1. hexagonal Br₃La: r2SCAN+rVV10 density 5.08 g/cm³, energy above competing phases -267 meV/atom, cohesive energy 4.47 eV/atom; vs observed: density = 5.057 g/cm³ (298 K), cohesive energy = 4.32 eV per atom (heats of formation)
2. Li₅MgSbSn (space group R3m, rhombohedral): r2SCAN+rVV10 energy above competing phases 16 meV/atom
3. AuFeISe (space group I2₁2₁2₁, orthorhombic): DFT-PBE magnetic moment 0.0 μB per atom
4. BeMn4Se5 (space group I-4): r2SCAN+rVV10 formation energy -0.9 eV per atom
5. LiNbSe₂ (space group P31m, trigonal): DFT-HSE06 computed band gap 1.2 eV
6. Mn₂O₅P (space group C2/c, monoclinic): DFT-HSE06 magnetic moment 0.0 μB per atom
7. Ca₂CoGe₄Ni (space group Amm2, orthorhombic): DFT-r2SCAN formation energy -0.5 eV per atom
8. GdRh₂Si₂ (space group I4/mmm, tetragonal): r2SCAN+rVV10 formation energy -1.2 eV per atom
9. TaCo3 (space group I4/mmm): DFT-r2SCAN largest atomic moment 1.28 μB, magnetisation 0.71 T, size of the spin polarisation at Fermi level 66 %, lead of parallel spins over the best other order 64 meV per magnetic atom
10. Ge₃Pt₂RhTi₃ (space group Imm2, orthorhombic): DFT-r2SCAN volume 17 Å³ per atom
11. LaPt₂Si₂ (space group I4/mmm, tetragonal): DFT-r2SCAN density 10.60 g/cm³, energy above competing phases 101 meV/atom, cohesive energy 6.01 eV/atom, states at Fermi level 0.56 per eV per atom
12. Ca₂O₄Ti (001) (space group P2₁/c, monoclinic): DFT-r2SCAN (remark: perhaps lowered by a distortion) surface energy 0.9 J/m²
13. Cl₁₀Cs₃NW₂ (space group I4/mmm, tetragonal): r2SCAN+U+rVV10 computed band gap 1.4 eV
14. B₂HMn₆ (space group I4/mcm, tetragonal): DFT-r2SCAN magnetic moment 0.0 μB per atom
15. BIrS₃ (space group P-31m, trigonal): DFT-r2SCAN density 6.00 g/cm³, cohesive energy 4.89 eV/atom, states at Fermi level 0.182 per eV per atom
16. B₅Co₂Mo₂Nb (space group Cmcm, orthorhombic): DFT-r2SCAN bulk modulus 284 GPa
17. FeSbAs (space group P2/m): DFT-r2SCAN magnetic moment 0.1 μB per atom
18. Ba₂P₄Si (space group I-42d, tetragonal): DD-r2SCANH with spin-orbit coupling computed band gap 1.7 eV
19. BaI₄Mg (space group I-4, tetragonal): r2SCAN+rVV10 magnetic moment 0.0 μB per atom
20. NiSc₂Si₂ (space group P4/mbm, tetragonal): a learned potential, on a structure that the potential relaxed and DFT didn't volume by a learned potential, on a structure that it relaxed and DFT didn't 15.79 Å³ per atom, formation energy by a learned potential, on a structure that it relaxed and DFT didn't -0.794 eV per atom, energy above rivals by a learned potential, on a structure that it relaxed and DFT didn't 73 meV per atom
21. TaF5 (space group I4/mmm): r2SCAN+rVV10 energy above competing phases 109 meV/atom
22. Cs₃F₁₂Fe₄ (space group Cm, monoclinic): r2SCAN+rVV10 density 4.51 g/cm³, cohesive energy 4.40 eV/atom
23. ScCo4B4 (space group P42/nmc): DFT-PBE density 6.44 g/cm³, energy above competing phases 5 meV/atom, cohesive energy 5.98 eV/atom, states at Fermi level 0.64 per eV per atom
24. LiMn2O3 (space group Immm), double counting: following, kelvin: 600: PBEsol+DMFT at 600 K magnetic ions' share of the states at the poorer edge of the gap by DMFT, taken as 0 if there is no gap or a wide band sets it 0.0 %, mean lasting moment of the Mn atoms by DMFT 4.3 μB